| compound | case | theory | remark | closest C···H contact, C of the molecule to H of the surface [Å] | elevation of the precursor's Ru above the highest non-hydrogen atom of the undisturbed layer [Å] | sum of the Bader net atomic charges over the adsorbed molecule [e] |
|---|---|---|---|---|---|---|
| dehydrated amorphous SiO2 with 1.4 free OH groups per nm² and strained, exposed Si atoms | bis(ethylcyclopentadienyl)ruthenium adsorbed on a full inhibitor layer of aniline (bound by aniline → C6H6N* + H*; 1.4 per nm²), in-plane cell area 1.45 nm² | r2SCAN+rVV10 | one patch of a glass that a learned potential made; the slab has a lower form | 2.08 | 1.0 | 0.06 |
| disordered RuO2 layer on Ru(0001), with 3.8 OH per nm² (a model of ruthenium's native oxide) | bis(ethylcyclopentadienyl)ruthenium adsorbed on a full inhibitor layer of bis(dimethylamino)dimethylsilane (bound by SiMe2(NMe2)2 + H* → SiC4H12N* + C2H7N; 1.9 per nm²), less one molecule per cell,, 1.57 nm² cell | r2SCAN+rVV10 | its electronic state is in doubt; one patch of a glass that a learned potential made | 2.48 | 1.1 | 0.12 |
| native oxide of Co metal (wurtzite CoO(0001) model, 5.7 bridging OH groups per nm²) | bis(ethylcyclopentadienyl)ruthenium adsorbed on a full inhibitor layer of 3-hexyne (bound by hexyne + H* → C6H11*; 2.8 per nm²), less one molecule per cell,, in-plane cell area 1.40 nm² | r2SCAN+rVV10 | - | 2.22 | 0.6 | 0.03 |
| amorphous Si3N4 with 4.3 NH2 and 4.3 NH per 100 Å² of surface | bis(ethylcyclopentadienyl)ruthenium adsorbed on a full inhibitor layer of phenol (bound by phenol → C6H5O* + H*; 1.7 per nm²), less one molecule per cell,, in-plane cell area 1.16 nm² | r2SCAN+rVV10 | one patch of a glass that a learned potential made; the slab has a lower form | 2.27 | -1.5 | -0.01 |